r²SCAN gives indium replacing zinc (InZn) (site 2 of 2) in Sr4Pd5Zn3 (P-6m2, No. 187) (1 out of 9) an average DOS within approximately ±0.4 eV of the Fermi level of 0.385 states/eV per atom.

r²SCAN+D4+SOC predicts that a neutral hydrogen interstitial defect (H_i) in In6GaN7 (R-3, No. 148) (28-atom host supercell, chemical potentials taken from the elemental phases) (remark: doubtful: it includes the strain energy of another functional's geometry) has a ΔE_f of 1.2 eV.

HSE predicts that indium replacing cadmium (InCd) in CdHgS2 (I-42d, No. 122) (1 out of 8) (remark: doubtful: it includes the strain energy of another functional's geometry) has a substitution energy E_sub of 0.6 eV.

r²SCAN+D3(BJ) predicts that a 2D slab of Sc2S3 (P-3m1, No. 164) (3 monolayers) has a directionally averaged hole effective mass (harmonic mean) of 1.241 m_0.

HSE gives a SrZnOTe(11-20) slab (P6_3mc, No. 186) (6.2 Å thick film) an ionization energy of 5.3 eV.

GGA-PBEsol gives a neutral selenium vacancy (VSe) (site 2 of 4) in CdHg4SSe4 (Imm2, No. 44) (30-atom host supercell, chemical potentials taken from the elemental phases) a ΔE_f of 1.9 eV.

r²SCAN predicts that a Rh2CuAl8(010) slab (C2/m, No. 12) (13.6 Å thick film) has an average DOS within approximately ±0.2 eV of the Fermi level of 0.259 states/eV per atom.

optB88-vdW predicts that aluminum replacing germanium (AlGe) (4-fold site) in La2AgZn4Ge3 (C222, No. 21) (1 out of 9) (remark: doubtful: it includes the strain energy of another functional's geometry) has a substitution energy E_sub of -0.3 eV.

r²SCAN predicts that arsenic replacing tin (AsSn) in La5Sn2O12 (C2/m, No. 12) (1 out of 4) has a lattice parameter along the a axis of 13.03 Å, a b of 6.149 Å, a lattice parameter c of 7.748 Å, a mean distance between the dopant and its 6 nearest neighbours of 1.861 Å and a relative change in volume per atom of -1.692 %.

HSE12+SOC predicts that a Rb2MgClBr3(100) slab (Immm, No. 71) (7.5 Å thick film) has a calculated direct gap E_g,dir of 5.032 eV.

HSE predicts that Mg2CdZn2Se5 (Imm2, No. 44) has a calculated VBM–CBM gap of 2.4 eV.

GGA-PBEsol predicts that a substitutional antimony impurity (SbAu) in bcc Au (1 out of 32) has a substitution energy E_sub of 0.3 eV.

r²SCAN+D3(BJ) gives a 2D slab of TlAu3O6 (C2/m, No. 12) (1L nanosheet) an E_f of -0.2 eV per atom.

rVV10 gives Mg2VO4 (Fd-3m) an average DOS within approximately ±0.4 eV of the Fermi level of 0.369 states/eV per atom, a spin polarization near the Fermi level of 99.94 % and a largest atomic spin magnetic moment of 0.945 Bohr magnetons.

r²SCAN gives a neutral nitrogen interstitial defect (N_i) in Ca2Mg3Zn (P6_3/mmc, No. 194) (cell size N_atoms = 36) a maximum host-atom displacement of 0.133 Å.

SevenNet-l3i5 (machine-learned potential) gives Ta4W2Mo3 (P-3m1, No. 164) an E_f of -0.2 eV per atom.

GGA-PBEsol gives a neutral americium vacancy (VAm) in AmCl3 (P6_3/m, No. 176) (cell size N_atoms = 24) a M_tot per cell of 27 Bohr magnetons and a largest atomic spin magnetic moment of 5.489 Bohr magnetons.

r²SCAN+rVV10 predicts that tin replacing scandium (SnSc) in ReO3-type ScF3 (1 out of 8) (remark: doubtful: this method may have relaxed the cell to another structure than the given one) has a calculated largest E_g near the Fermi energy of 4.477 eV and a calculated energy separation between the highest filled and lowest empty states of 0.206 eV.

DFT-LDA gives a neutral Al-on-Rh antisite in Ru2RhCoAl4 (R-3m) (32-atom cell) an average DOS within approximately ±0.4 eV of the Fermi level of 0.351 states/eV per atom.

HSE predicts that phosphorus replacing oxygen (PO) in NbO (Pm-3m, No. 221) (with 4.17% phosphorus) has an average DOS within approximately ±0.4 eV of the Fermi level of 0.249 states/eV per atom.

DFT-LDA predicts that a neutral H interstitial in ScGaO3 (P63/mmc) (30-atom cell, from the pure elements) (remark: doubtful: it includes the strain energy of another functional's geometry) has a ΔE_f of 0.7 eV.

BLYP predicts that a TiAl2(010) slab (Pmmn, No. 59) (9.4 Å thick film) (remark: doubtful: it includes the strain energy of another functional's geometry) has a specific surface energy of 1.0 J m-2.

WC gives a HfPt2Cu(100) slab (I4/mmm, No. 139) (7.9 Å thick film) (remark: doubtful: it includes the strain energy of another functional's geometry) a specific surface energy of 2.5 J m-2.

HSE12s gives a Sc4Ir3(0001) slab (R-3m, No. 166) (21.9 Å thick film) a calculated VBM–CBM gap of 0.0 eV.